Calculations on La4NiCu3 [Pmm2] with r2SCAN yield a states at Fermi level of 0.73 per eV per atom and an unenhanced Sommerfeld coefficient of 13.84 mJ/(mol K²).